MoNb2N3 [P-62m, #189] | DFT-r2SCAN | volume: 10.6 Å³/atom
TiSnSSe3, sheet | PBEsol+SOC | mean density of states in a window of roughly ±0.2 eV centred on EF: 0.201 states/eV per atom
WMoS3Se [R3m, #160], (0001)-plane biaxial strain: +1.5% | rev-vdW-DF2 | effective mass of electrons: 0.62 m0
Hf2CdP2 [P4mm], at 10 GPa | PET-OMat-S (machine-learned potential) | volume: 21.5 Å³/atom
Ti4Ga2CN [P-3m1, #164] | DFT-PBE (remark: doubtful: it includes the strain energy of another functional's geometry) | ΔEf: -1.01 eV atom⁻¹
La2PbSnO6 [R-3, #148], (0001)-plane biaxial strain: +1% | DFT (LDA) | volume: 15.5 Å³/atom
CdSc4Te7 [P-3m1] | DFT-r2SCAN | mh* (harmonic average over directions): 0.290 m0
Sc2InAl2N5 [R-3m, #166], (11-20)-plane biaxial strain: -1.2% | DFT-PBE | volume: 10.4 Å³/atom
WMo2 [Fmmm, #69], (100)-plane biaxial strain: +1% | CHGNet 0.3.0 (machine-learned potential) | volume: 16.1 Å³/atom
Si2C3 [I-4m2], +2.4% uniaxial strain along [001] | DFT-r2SCAN | volume: 9.5 Å³/atom
Bi2RuFeO6 [R3, #146], -4.5% (0001) biaxial strain, out-of-plane dimension fixed | DFT-PBE | max. atomic spin moment ms: 3.569 Bohr magnetons | elastic strain energy: 64.34 meV atom⁻¹ | mean biaxial stress (tension positive): -19.43 GPa
ordered Sn0.3125Ge0.6875 [Pm, #6], +1.6% (001) biaxial strain, out-of-plane dimension fixed | DFT-HSE06 (remark: doubtful: the step to a band edge, which was taken from another method's bands, may not hold here) | calculated band gap: 0.00 eV
Ba2SnTiO6 [P4/mmm, #123], -0.5% [100] uniaxial strain | PET-OMat-S (machine-learned potential) | volume: 13.9 Å³/atom
Ga3AlB2N6 [Cm], at 2.5 GPa | DFT-r2SCAN | effective mass of electrons: 0.31 m0
Ba2Co3AgO6 [Fmmm, #69] | PBE+U | a-axis length: 8.548 Å | b-axis lattice constant: 11.48 Å | lattice parameter c: 14.79 Å
tantalum ditelluride, two-dimensional structure | DFT-PBEsol (remark: without LO-TO splitting) | highest Γ-point phonon frequency: 228 cm-1